Calculated properties

Formula	System	Method	Remark	Result
slab model of the orthorhombic Pca21 ZrO₂ (111) surface (free-standing, 3 cation layers)	polar axis c, with 1 × (F⁻ added on the positive face and O replaced by F on the negative face) per 46 Å² cell	r²SCAN+rVV10	not checked against measurements	specific surface energy (mean of both faces, relative to the crystal and free HF and H2O at 0 K) 1.0 J/m2; formation energy relative to bulk monoclinic P21/c and gas-phase HF and H₂O at 0 K 510.0 meV per cation; energy of the uncleaved crystal above the bulk monoclinic phase (space group P21/c) 34.8 meV per cation; reaction energy per pair of surface charges added to the bare film, consuming HF and releasing H₂O (negative = favorable) -2.987 eV; vacuum level on the side the polarization points toward minus that on the opposite side 0.32 eV; ionisation potential shift relative to the clean slab (measured from the bulk valence band maximum, averaged over the two faces) 0.12 eV
4H-silicon carbide	O–C complex (Oᵢ–Cᵢ), 4H polytype, charge 0, on the C site with 4 Si at 1.88 to 1.90 Å	r2SCAN meta-GGA	such values missed their lab check	C 1s binding energy shift relative to defect-free bulk in the initial-state approximation (single atom 3.3 Å from the defect centre) 0.10 eV; C 1s binding energy shift relative to defect-free bulk in the initial-state approximation (single atom 3.4 Å from the defect centre) 0.28 eV; C 1s binding energy shift relative to defect-free bulk in the initial-state approximation (single atom 3.7 Å from the defect centre) 0.20 eV; C 1s binding energy shift relative to defect-free bulk in the initial-state approximation (single atom 4.9 Å from the defect centre) -0.47 eV
a-HfO₂ with an OH site density of 6.7 sites/nm²	reaction O-H* + HfCp2Cl2 → O-Hf(C5H5)Cl2* + CpH (HfCp2Cl2 = dichlorobis(cyclopentadienyl)hafnium) at a full inhibitor layer of aniline (bound by aniline + OH* → C6H6N* + H2O; 4.2 per nm²), less one molecule per cell,, 1.19 nm² cell	rev-vdW-DF2//r²SCAN+rVV10	not checked against measurements; one patch of a glass that a learned potential made; other bonds change too	E(adsorbed products) − E(separated reactants) 0.20 eV; ΔE, separated reactants → separated products 0.27 eV
CN adlayer on the Hf/N-terminated HfN(100) surface	1.03 nm² cell	RPBE//rev-vdW-DF2	not checked against measurements; the surface itself rearranges	mean formation energy per adsorbate at 7.8 per nm², referenced to CH₄(g), NH₃(g) and H₂(g) 2.41 eV
non-crystalline In–Ga–Zn oxide with [In]:[Ga]:[Zn] = 2:1:1	In atom (neighbours O at 2.03, 2.04 and 2.09 Å; H at 1.75 Å; nearest metal Zn at 3.21 Å; 1.75 Å from the defect) at interstitial H (charge -1; as H on metal; nearest metals In at 1.7 Å, In at 2.1 Å, Zn at 2.5 Å, In at 3.2 Å and In at 3.4 Å)	LAK ΔSCF on r²SCAN geometries	not checked against measurements; a learned potential made the glass; usually not the lowest form at this charge; includes a lasting rearrangement of the glass; without the cell's charged background, about 0.2 eV higher per unit of positive charge	In 3d BE shift vs. mean In BE of the defect-free film 0.12 eV
the gas-phase dissociative electron attachment e⁻ + SiCl2(NH2)2 → SiCl(NH2)2 + Cl⁻	-	ωB97M-V//ωB97X-D3(BJ)	not checked against measurements	thermodynamic threshold energy at 0 K 1.45 eV
tetragonal magnesium fluoride	Ge substituting for Mg (Ge_Mg)	r²SCAN with HSE06 band edges	an unsure finite-size correction; the host's gap may be too narrow	(2+/0) thermodynamic transition level above the valence band edge 4.32 eV; (2+/0) thermodynamic transition level below the conduction band edge 5.15 eV
H–Ba pair (neutral atoms, isolated)	lowest electronic state found, spin-unrestricted	scalar-relativistic r²SCAN	-	⟨S^2⟩ at 1.2 Å separation 0.75; ⟨S^2⟩ at 1.3 Å separation 0.75; ⟨S^2⟩ at 1.4 Å separation 0.75; ⟨S^2⟩ at 1.5 Å separation 0.75; ⟨S^2⟩ at 1.6 Å separation 0.75; ⟨S^2⟩ at 1.8 Å separation 0.75
gallium nitride (GaN)	Ga antisite on the N site (Ga_N), net spin 2 μB at charge +2 and 3 μB at charge +1	r2SCAN meta-GGA	this method missed its lab check	(2+/+) thermodynamic transition level above the valence band edge 0.64 eV; (2+/+) thermodynamic transition level below the conduction band edge 1.73 eV
perovskite SrTiO3 with 1 Zn for Ti and 2 Nb for Ti in 8 formula units	lowest arrangement found, stress-free, space group P4, pseudocubic axes a ≤ b ≤ c	DFT-LDA	not checked against measurements; functionals give different space groups; the cell is polar, so this may be a frozen ferroelectric's response; omits the quantum motion that keeps real SrTiO3 non-polar; includes local shifts around the defects	ionic polarization P_ion (nominal charges) 4.4 μC cm⁻²
tantalum incorporated at one Al lattice site 5.3 Å beneath the Al₃Ta(110) surface (Al-terminated)	-	r²SCAN+rVV10 on rescaled rev-vdW-DF2 geometries	the same calculation in rev-vdW-DF2 missed its lab check on pure metals	reaction energy ΔE for host + Ta(s) → Ta-substituted host + Al(s) 1.51 eV
amorphous SiO2 with 4.1 OH per nm², carrying the product of O-H* + Mo(cht)(CO)3 → O-Mo(CO)3(cht·H)*	reaction Mo(CO)3(cht·H)* + H2 → Mo(CO)2(cht·H)(H2)* + CO, 1.45 nm² cell, gas at 10 Pa	transition-state theory on rev-vdW-DF2//r²SCAN+rVV10	not checked against measurements; from a constrained structure, not a true saddle; one patch of a glass that a learned potential made; the slab has a lower form; with estimated vibrations	lg(k/s⁻¹) for the reaction starting from the adsorbed state, 250 °C -1.9